DFT results

- 180° domain wall on the (010) plane of Pca2_1 ZrO₂, tetragonal pattern conserved and polar layers in registry: LDA on r2SCAN+rVV10 geometries (remark: not checked against measurements; may be far too low, as this method favours a form midway through the step) Eb for whole-wall migration by one step, oxygen staying within its cation tetrahedron 53.9 mJ/m²